Simulation summary

Task: estimate the r2SCAN result for SnGeTe2 in #10.
Answer: E_f -0.15 eV atom⁻¹

Task: estimate the r2SCAN+rVV10 result for LuTe in #187.
Answer: E_f -1.32 eV atom⁻¹

Q: What does r2SCAN+rVV10 give for MgCd3Sb2As6 in #1?
A: The E_f is -0.17 eV atom⁻¹.

Task: estimate the r2SCAN+U result for AlW3O8 in #2.
Answer: E_f -2.28 eV atom⁻¹

Task: estimate the r2SCAN result for Y2Sc2Te2Se3S2 in #2.
Answer: E_f -1.81 eV atom⁻¹

Q: What does r2SCAN give for LiMgTa2O4F in #188?
A: The E_f is -2.82 eV atom⁻¹.

Q: What does r2SCAN give for BaAl2(CN2)4 in P21212?
A: The E_f is -0.64 eV atom⁻¹.

Q: What does r2SCAN give for Ce2Ta3V3S12 in P-62m?
A: The E_f is -1.50 eV atom⁻¹.

Q: What does HSE06 give for InAl7N8 in #8?
A: The E_f is -1.27 eV atom⁻¹.

Task: estimate the HSE06 result for Mg2GeTa2O9 in #161.
Answer: E_f -2.60 eV atom⁻¹

Task: estimate the r2SCAN result for Ti5HgB8 in #47.
Answer: E_f -0.93 eV atom⁻¹

Task: estimate the r2SCAN+rVV10 result for InSiTe3 in #162.
Answer: E_f -0.30 eV atom⁻¹

Task: estimate the r2SCAN result for Nb3CuB3 in #63.
Answer: E_f -0.63 eV atom⁻¹

Task: estimate the r2SCAN+rVV10 result for Ac3O4 in #220.
Answer: E_f -3.24 eV atom⁻¹

Task: estimate the r2SCAN result for YBe3O3F3 in #146.
Answer: E_f -3.38 eV atom⁻¹

Task: estimate the r2SCAN result for MnCoSi in #194 (spin-restricted).
Answer: E_f -0.01 eV atom⁻¹

Q: What does r2SCAN give for Zn5As2S10 in #21?
A: The E_f is -0.52 eV atom⁻¹.

Q: What does r2SCAN+U give for Cr3Rh2O12 in P21/c?
A: The E_f is -1.43 eV atom⁻¹.

Task: estimate the PBEsol result for A15 Ta3Sb.
Answer: E_f -0.15 eV atom⁻¹

Task: estimate the r2SCAN+rVV10 result for LaIr4Sn2GeSb9 in P1.
Answer: E_f -0.51 eV atom⁻¹

Task: estimate the r2SCANh result for Cs2LuGaO4 in #36.
Answer: E_f -2.38 eV atom⁻¹

Task: estimate the r2SCAN result for BaCaTaN3 in P21.
Answer: E_f -1.37 eV atom⁻¹

Task: estimate the r2SCAN result for Zn4Ga5Al3O16 in #160.
Answer: E_f -2.31 eV atom⁻¹

Task: estimate the r2SCAN+U result for SrYMgFeO6 in #7.
Answer: E_f -2.67 eV atom⁻¹

Q: What does r2SCAN give for ErCo2B2 in I4/mmm?
A: The E_f is -0.56 eV atom⁻¹.

Q: What does r2SCAN give for ScRh3B in #221?
A: The E_f is -0.80 eV atom⁻¹.

Q: What does r2SCAN give for BaTiHO2 in #123?
A: The E_f is -2.45 eV atom⁻¹.

Task: estimate the r2SCAN+D4 result for WSeS in #187.
Answer: E_f -0.76 eV atom⁻¹

Task: estimate the r2SCAN result for ThOs2 in Fd-3m.
Answer: E_f -0.25 eV atom⁻¹

Q: What does r2SCAN+rVV10 give for gamma-In2Se3 in #169?
A: The E_f is -0.67 eV atom⁻¹.
In the lab, In2Se3 (α) shows a formation enthalpy of -344 kJ/mol (298.15 K, combustion calorimetry).

Task: estimate the r2SCAN result for NiGaSi in #216.
Answer: E_f -0.35 eV atom⁻¹

Task: estimate the r2SCAN result for Pb4Hf3TiO12 in #8.
Answer: E_f -2.70 eV atom⁻¹